DFT results

At the PBEsol level, cubic Mg6ZrO8 [#225] (remark: without LO-TO splitting) shows a maximum zone-center phonon frequency (no LO-TO splitting) of 669 cm^-1.
According to r2SCAN+rVV10, monoclinic IrMnTe4 [#10] has a minimum optical phonon frequency ω_min at the Γ point (imaginary modes negative) of 65.88 cm^-1.